{"formula": "CoSn4", "sg": "Ccce", "xc": "r2SCAN-L", "remark": "doubtful: it includes the strain energy of another functional's geometry", "formation energy [eV per atom]": 0.1}
{"formula": "ordered In0.2Ga0.4Al0.4P", "sg": "#8", "xc": "r2SCAN+SOC", "remark": "doubtful", "electron effective mass [electron masses]": 0.36}
{"formula": "Pd2AuAgSn4", "sg": "#10", "xc": "r2SCAN", "density of states within about 0.4 eV of the Fermi level [states/eV per atom]": 0.349}
{"formula": "Ti2MoBi", "sg": "P4/mmm", "case": "neutral Mo-on-Ti antisite, 32-atom cell, from the pure elements", "xc": "PBEsol", "formation energy [eV]": 1.3}
{"formula": "(10-11)-oriented Y2Pd4Sn surface", "sg": "#166", "case": "3.9 Å film", "xc": "r2SCAN", "density of states within about 0.2 eV of the Fermi level [states/eV per atom]": 0.507}
{"formula": "MgHgZn6S4Se4", "sg": "Fmm2", "xc": "r2SCAN", "formation energy [eV per atom]": -0.9}
{"formula": "In4Al4P5Sb3", "sg": "Pm", "case": "neutral Al vacancy (site 1 of 4), 64-atom cell", "xc": "r2SCAN", "theoretical widest gap near the Fermi level [eV]": 0.677, "theoretical gap between filled and empty levels [eV]": 0.000}
{"formula": "Au3Cu", "sg": "#166", "xc": "PBEsol", "density of states within about 0.2 eV of the Fermi level [states/eV per atom]": 0.288, "mean Fermi velocity [10⁵ m/s]": 11.85}
{"formula": "IrTe5", "case": "film, in (010) orientation,, about 8 Å thick, with Se for the outermost Te", "xc": "PBEsol", "mean distance to the nearest neighbour [Å]": 2.585, "height between the outermost atoms [Å]": 5.951, "distance from a replaced site to the nearest atom of the rest of the film [Å]": 2.348}
{"formula": "Ba2Zn3GaSn4", "sg": "P-4m2", "xc": "PET-OMat-S (machine-learned potential)", "volume [Å³ per atom]": 27}
{"formula": "Ba2VS4", "sg": "I4/mmm", "case": "(001) surface, 15.6 Å film", "xc": "MACE-MPA-0 (machine-learned potential)", "surface energy [J/m²]": 0.3}
{"formula": "ZrTaTiWC4", "sg": "#8", "xc": "r2SCAN", "mean distance from Ti to its 6 nearest neighbours [Å]": 2.208, "mean distance from Ta to its 6 nearest neighbours [Å]": 2.216}
{"formula": "(1 0 1)-oriented Ti5Ru4Al surface", "sg": "#123", "case": "12.0 Å film", "xc": "r2SCAN", "theoretical band gap [eV]": 0.0}
{"formula": "Ge2N2O", "sg": "Cm", "case": "Cd substituting for Ge, 1 in 12", "xc": "HISS", "remark": "doubtful", "theoretical widest gap near the Fermi level [eV]": 2.428}
{"formula": "Mg3S2Se", "sg": "Immm", "case": "(100) surface, 3.7 Å film", "xc": "HSE12s", "remark": "doubtful: it includes the strain energy of another functional's geometry", "surface energy [J/m²]": 0.6}
{"formula": "AgZnGa", "sg": "#156", "xc": "PET-MAD-S 1.6 (machine-learned potential)", "elastic constant C44 [GPa]": 20.04, "Poisson's ratio (Hill average)": 0.415, "longitudinal speed of sound in a polycrystal [km/s]": 3.426, "transverse speed of sound in a polycrystal [km/s]": 1.309, "elastic Debye temperature [K]": 174.8}
{"formula": "Ba4AgGe", "sg": "C2/c", "case": "(001) surface, 12.3 Å film", "xc": "PBEsol", "work function [eV]": 2.3}
{"formula": "ordered CoGe0.375Si0.625", "sg": "#146", "case": "neutral B_{i}, 64-atom cell", "xc": "HSE06", "theoretical gap between filled and empty levels [eV]": 0.000}
{"formula": "Cd5Hg2Te7", "sg": "#8", "case": "neutral v_{Hg} (site 1 of 2), 42-atom cell", "xc": "r2SCAN", "mean outward shift of the defect site's first shell of neighbours [Å]": -0.233, "largest shift of a host atom [Å]": 0.250}
{"formula": "Pt4PdS8", "sg": "#166", "case": "neutral v_{Pt} (site 2 of 2), 26-atom cell", "xc": "LDA", "density of states within about 0.4 eV of the Fermi level [states/eV per atom]": 0.230}
{"formula": "Mg3Pt3Al2", "sg": "#193", "case": "In_{Mg}, 1 in 12", "xc": "SCAN+rVV10", "remark": "doubtful: it includes the strain energy of another functional's geometry", "substitution energy [eV]": 0.4}
{"formula": "Ge7SSe3Te3", "sg": "#8", "case": "Sb_{Ge} (site 2 of 7), 1 in 28", "xc": "r2SCAN", "lattice constant a [Å]": 7.755, "lattice constant b [Å]": 4.047, "lattice constant c [Å]": 23.12, "mean distance from the doped site to its 6 nearest neighbours [Å]": 3.068, "change in volume per atom [%]": 0.897}
{"formula": "AgHg2BS4", "sg": "Pmn21", "case": "In substituting for Hg, 1 in 8", "xc": "HSE06", "theoretical widest gap near the Fermi level [eV]": 1.504, "theoretical gap between filled and empty levels [eV]": 0.000}
{"formula": "CaTiF6", "sg": "#166", "xc": "HSE06", "theoretical band gap [eV]": 6.5}
{"formula": "Cs2PdH4", "sg": "#136", "xc": "mBEEF", "formation energy [eV per atom]": -0.4}
{"formula": "Ta4NbMo2", "sg": "Cmmm", "xc": "OFR2", "volume [Å³ per atom]": 18}
{"formula": "ordered YCdAl0.75Ga0.25", "sg": "#44", "xc": "PET-OMat-S (machine-learned potential)", "highest zone-centre vibration of the computed cell [cm⁻¹]": 275.8}
{"formula": "BSe", "case": "C substituting for B in a sheet, 1 in 32", "xc": "r2SCAN+D3(BJ)-ATM", "work function [eV]": 3.4}
{"formula": "(1 1 0)-oriented Cs2Zn2STe2 surface", "sg": "#12", "case": "8.2 Å film", "xc": "HSE06", "electron affinity [eV]": 1.3}
{"formula": "Sr3Ca4Zn", "sg": "P4/mmm", "case": "neutral Ca-on-Sr antisite (site 2 of 2), 32-atom cell, from the pure elements", "xc": "PBEsol", "formation energy [eV]": 0.0}
{"formula": "Ca4NiO6", "sg": "#167", "case": "Sc_{Ca} (8-fold site), 6.25% Sc", "xc": "r2SCAN", "lattice constant a [Å]": 9.076, "lattice constant c [Å]": 11.02, "mean distance from the doped site to its 8 nearest neighbours [Å]": 2.342, "change in volume per atom [%]": -1.017}
{"formula": "B20 NiSi", "sg": "#198", "case": "Hf_{Ni}, 1 in 16", "xc": "OFR2", "density of states within about 0.4 eV of the Fermi level [states/eV per atom]": 0.340}